Calculated properties

When TbDyP2O8 [I-4m2] is calculated with r²SCAN shifted to the HSE06 gap (remark: 4f levels left out), the photon energy at which the direct absorption coefficient reaches 1 μm⁻¹ is 8.06 eV, the computed absorption onset energy minus bandgap is 0.13 eV, the photon energy at which the direct absorption coefficient reaches 10 μm⁻¹ is 8.26 eV, the α_dir(589 nm) is 0.00 per μm and the η_max of an ideal 0.5 μm thick solar cell (direct transitions only) is 0.0 %.

We ran r²SCAN+rVV10 shifted to the HSE06 gap on silver lead chloride (AgPb2Cl5) [C2/c] and found that its photon energy at which the direct absorption coefficient reaches 1 μm⁻¹ is 3.96 eV, its computed absorption onset energy minus bandgap is 0.45 eV, its photon energy at which the direct absorption coefficient reaches 10 μm⁻¹ is 4.59 eV, its α_dir(589 nm) is 0.00 per μm and its η_max of an ideal 0.5 μm thick solar cell (direct transitions only) is 0.3 %.